Simulation summary

We ran r2SCAN on Al₆AuLa (P4/mmm, #123) and found that its bulk modulus is 86 GPa. When In₃Cu₃Pd₄Ni₂ (P4/mmm, #123) is calculated with r2SCAN, the bulk modulus is 152 GPa.